## bare In0.5Ga0.5As(110), etch step *AsH + HF(g) → F (on 1 Ga) + *AsH-H (HF splitting its H-F bond; once the site has reacted with 1 HF), 1.46 nm² cell
r2SCAN+rVV10 results
remark: the alloy is an ordered stand-in; charges from the smooth valence density
net Bader charge on the atoms originating from the gas, with the products adsorbed: -0.88 e

## bare (10-10) surface of β-Si₃N₄, etch step CH2F2(g) → CH2F (on 1 N) + F (on 1 Si), with the surface's N-Si parted (CH2F2 breaking its C-F bond), 1.32 nm² cell
r2SCAN+rVV10 results
remark: charges from the smooth valence density
summed Bader partial charge of the atoms supplied by the gas (transition state): -0.04 e
net Bader charge on the atoms originating from the gas, with the products adsorbed: -0.44 e